Within r2SCAN, monoclinic Th3IrTe2 (C2/m) is found to have a magnetization M of 0.00 μB/atom.

hexagonal Y5CuPb3 (P63/mcm) was studied in r2SCAN, where its magnetization M equals 0.00 μB/atom.